Calculated properties

Al1 Ir1 (Pm-3m), vacancy-assisted Co migration, on Ir's site, paired with a vacancy of Ir by DFT (r2SCAN) (remark: not checked against measurements; the ideal crystal is unstable in this method; an upper bound; activation energies built on it missed their lab check) -> migration barrier (in all three dimensions) 4.82 eV, top of the highest hop in which the guest moves (above the lowest guest-vacancy pair) 3.12 eV
clean Rh(111) single-crystal surface, ordered monolayer of the phosphonic acid C10H6F17O3P (R-PO(OH)2 → RPO3H* + ½ H2, R = 1H,1H,2H,2H-perfluorodecyl), 2.3 molecules per nm², 1 per cell by r2SCAN+rVV10 on rev-vdW-DF2 geometries (remark: this kind of calculation missed its lab check; such changes were mostly too negative) -> change in work function on coating -0.47 eV
wurtzite aluminum nitride (P6_3mc), Ca–Sc complex (Ca(Al)–Sc(Al)), charge -1, atom: N with 2 Al at 1.82 Å, 1 Sc at 2.00 Å and 1 Ca at 2.20 Å, 2.0 Å from the defect by HSE06 ΔSCF on r2SCAN geometries (remark: such values missed their lab check) -> core-level N 1s binding-energy shift (relative to the perfect crystal) -1.64 eV
amorphous oxide with a metal composition of In:Ga:Zn = 1:4:1, O atom (bonded to 1 In and 2 Ga at 1.85 to 2.09 Å), defect-free, quenched sample 8 by HSE06 on r2SCAN geometries (remark: such values missed their lab check; a learned potential made the glass) -> quadrupole coupling C_Q of ¹⁷O 5.82 MHz
a single Re adatom at a B step (with a triangular microfacet) of Re(0001) by r2SCAN+rVV10 -> energy at the step's foot relative to the terrace -0.834 eV
HfO2:Ho (Pca2₁, 12.5% cation-site substitution, 3.12% of O sites vacant for charge balance), stress-free, one quasi-random Hf28Ho4O62 cell, uniform polarization reversal with oxygen crossing the cation planes, through Pbcm by r2SCAN+rVV10 (remark: not checked against measurements) -> switching barrier 181.5 meV per formula unit, energy of the reversed state relative to the start, with the dopants left in place 22.8 meV per formula unit, spontaneous polarization (half the charge switched along c) 70.0 μC/cm²
silicon carbide (SiC) (P6_3mc), He interstitial at the (4,4) quadruple Shockley stacking fault on the (0001) plane, 4H polytype, Zhdanov numbers counted towards the Si face, charge 0 by r2SCAN (VASP) (remark: not checked against measurements) -> segregation energy (on the lowest site near the fault's middle, negative if bound) -0.004 eV
aqueous-phase H2O2 oxidation of the Si-Si bond in a Si(SiH3)(SnH3)(OH)-SiH3 cluster representing SiGeSn, 3 further explicit waters, etchant at 1 mol/L, multistep oxidation by PBE0-D3(BJ)/SMD//B3LYP-D4 (remark: this method missed its lab check) -> Gibbs energy of the reactant complex relative to the separated reactants (25 °C) 18.3 kJ/mol, Gibbs energy of the first transition state relative to the separated reactants (Si-O forms and H transfer, 25 °C) 61.8 kJ/mol, Gibbs energy of the intermediate relative to the separated reactants (adduct, 25 °C) 63.0 kJ/mol, Gibbs energy of the second transition state relative to the separated reactants (Si-O forms, Si-Si breaks, O-O breaks and 2 H transfers, 25 °C) 96.2 kJ/mol, Gibbs energy of the product complex relative to the separated reactants (25 °C) -475.8 kJ/mol
β-ZrF4(100) with one added ZrF4 unit, reaction Zr* + 4 F* + 3 NH3(g) → ZrF(NH2)3(g) + 3 HF(g) at the added Zr atom (originally bonded to 6 F), 1.54 nm² cell by ωB97M-V//r2SCAN+rVV10 (remark: r2SCAN+rVV10 missed its lab check on which materials etch) -> overall reaction energy per atom removed 5.79 eV
GaAs (F-43m), Cu on Ga's site at the As core of the Lomer edge dislocation, Burgers vector 1/2⟨110⟩, line along ⟨110⟩, glide plane (001), core structure: 5/7 ring, one defect per 16.0 Å of line by dielectric-dependent r2SCAN hybrid on r2SCAN geometries (remark: the same calculation in r2SCAN missed its lab check in Si; includes the potential of a charged line, which depends on the cell; the crystal between the cell's cores is strongly sheared) -> binding energy to the dislocation (positive if they attract, charge -2) 1.33 eV
amorphous oxide with a metal composition of In:Ga:Zn = 1:3:2, O atom (bonded to 2 Ga and 1 Zn; 3.46 Å from the defect) at an O vacancy with one H 3.8 Å away (charge -1; as H on metal; the missing O was bonded to 3 Ga; the metals nearest to the vacant site are Ga at 1.4 Å, In at 2.1 Å, Zn at 2.4 Å, Ga at 3.3 Å and Ga at 3.4 Å) by DFT (r2SCAN) (remark: such values missed their lab check; a learned potential made the glass; metals trap two of the electrons, and in HSE06 such forms are almost never as stable as charge +1) -> quadrupole coupling C_Q of ¹⁷O 5.62 MHz, field-gradient asymmetry η 0.74
(Be, Si) co-doped layered hexagonal GaN with 12.5% Be and 12.5% Si on the cation sites, layers held flat, stress-free, one quasi-random Ga36Be6Si6N48 cell by DFT (PBEsol) (remark: not checked against measurements) -> lattice constant a 3.220 Å, lattice constant c 4.682 Å
initially clean Mo(100) surface with F at a coverage of 2.5 × 10¹⁴ cm⁻², recoil ejection of F from the surface, kick along the outward normal to the F atom, which has 2 F-Mo bonds to the surface and is outermost, 0.79 nm² cell at 0 K by r2SCAN molecular dynamics (remark: this method missed its lab check on differences between elements' cohesive energies; the fragment may still share charge with the slab where its flight was stopped) -> threshold recoil energy 5.73 eV, ratio of the threshold recoil energy to the frozen-atom removal energy 1.02
the aqueous cleavage of the Si-N bond of Si(OH)3-N(CH3)SiH3 (a cluster model of SiCN) by OH⁻, 3 further explicit waters, etchant at 1 mol/L, associative path by r2SCAN-D4/SMD//B3LYP-D4 (remark: this method missed its lab check; ωB97M-V's Si-N barriers are far below those from measured etch rates) -> Gibbs energy barrier at 25 °C (largest rise from the reactants or any minimum reached first) 62.6 kJ/mol, log10 of the Eyring rate per bond in s⁻¹ (25 °C, 1 mol/L of etchant) 1.8
an extra Ni atom in hydrogenated amorphous silicon carbonitride (SiCN:H) with 21% H, mean over cells' lowest sites by HSE06 on r2SCAN geometries (remark: not checked against measurements; the glass is a bond-switching model; the guest binds to a flaw of the glass in some cells; charge or spin leaves the guest in some cells; this method may prefer other sites) -> transition level above valence band (+3/+2) 0.25 eV
heavily magnesium-doped GaAlAs2 (P-4m2) with 12.5% gallium-site substitution (1.4×10²¹ cm⁻³), ordered alloy, periodic array of neutral dopants, at the undoped r2SCAN lattice, no spin-orbit coupling by DFT (r2SCAN) (remark: not checked against measurements) -> energy of the conduction valley at Γ relative to the band edge (undoped host) 0.074 eV, change on doping in the energy of the conduction valley at Γ relative to the band edge 0.026 eV, energy of the conduction valley at 0.94 of the way from Γ to M relative to the band edge (undoped host) 0.303 eV, change on doping in the energy of the conduction valley at 0.94 of the way from Γ to M relative to the band edge -0.096 eV
the reaction 5 TaI5(g) + 3 N2H4(g) → Ta5N6(s) + 6 H2(g) + 25/2 I2(g) by optB88-vdW//rev-vdW-DF2 (remark: this method missed its lab check, putting depositions too far uphill) -> electronic reaction energy 2.68 eV, reaction free energy with each gas at 1 bar (200 °C) -4.52 eV, reaction free energy with each gas at 1 bar (300 °C) -5.66 eV, reaction free energy with each gas at 1 bar (400 °C) -6.80 eV
monoclinic hafnia (P2_1/c), Ca–Zr complex (Ca(Hf)–Zr(Hf)), charge -1, spin 1/2, about C1 symmetry, nucleus: Hf with 7 O at 2.04 to 2.24 Å, 3.2 Å from the atom with the most spin by PBEsol on HSE06 geometries (remark: this charge is never the stable one) -> net spin on the atom (in its Voronoi cell) -0.002 electrons
gaseous IrO2Cl2, name: dichlorodioxoiridium by G0W0@ωB97X-D3(BJ)//ωB97X-D3(BJ) (remark: not checked against measurements) -> binding energy of occupied level 13 (counted from the highest, with levels of like energy grouped) 15.7 eV, binding energy of occupied level 14 (counted from the highest, with levels of like energy grouped) 15.7 eV, binding energy of occupied level 15 (counted from the highest, with levels of like energy grouped) 15.9 eV, binding energy of occupied level 16 (counted from the highest, with levels of like energy grouped) 16.7 eV, binding energy of occupied level 17 (counted from the highest, with levels of like energy grouped) 16.9 eV, binding energy of occupied level 18 (counted from the highest, with levels of like energy grouped) 25.9 eV
short-circuited NbN(111)/Pca2_1-Hf0.5Zr0.5O2(001)/NbN(111) heterostructure with each electrode terminated by its Nb plane, 8 cation planes thick, ordered alloy, rock-salt NbN strained to fit the film, abrupt single-domain model, polarization counted from cubic fluorite by RPBE on r2SCAN+rVV10 geometries (remark: not checked against measurements; an electrode reconstructed; a band edge may be pinned at the Fermi level) -> out-of-plane electric field in the film (negative if it opposes the polarization) -2.8 MV/cm
amorphous oxide with a metal composition of In:Ga:Zn = 3:1:1, O atom (bonded to 1 In and 2 Ga; to 2 In and 2 Ga without the defect; 3.61 Å from the defect) at an O vacancy (charge +2; the missing O was bonded to 2 In and 2 Zn; nearest metals Zn at 2.2 Å, In at 2.5 Å, Zn at 2.6 Å, In at 2.7 Å and Zn at 3.6 Å) by LAK on r2SCAN geometries (remark: such values missed their lab check; a learned potential made the glass) -> quadrupole coupling C_Q of ¹⁷O 4.59 MHz
amorphous oxide with a metal composition of In:Ga:Zn = 1:3:6, O atom (bonded to 2 In and 2 Zn; 2.52 Å from the defect) at an O vacancy holding two H (charge 0; as two H on metals; the missing O was bonded to 1 Ga and 3 Zn; nearest metals Ga at 1.6 Å, Zn at 2.1 Å, Zn at 2.2 Å, Zn at 2.7 Å and Zn at 3.4 Å) by DFT (r2SCAN) (remark: such values missed their lab check; a learned potential made the glass) -> quadrupole coupling C_Q of ¹⁷O -1.78 MHz, field-gradient asymmetry η 0.86
the sublimation 1/2 Pt2(CO)2Cl4(s) → PtCCl2O(g), molecular crystal, space group P42/m, 2 formula units per primitive cell by rev-vdW-DF2 (remark: this method missed its lab check on differences between like compounds) -> change in zero-point energy on sublimation -4.2 kJ/mol
a free-standing (001) film of 5 cation layers cut from β (C2/m) Ga2O3, indexed on a 12.2 × 3.0 × 5.8 Å cell, bare by LDA on r2SCAN+rVV10 geometries (remark: not checked against measurements) -> magnitude of the difference between its faces' vacuum levels 1.18 eV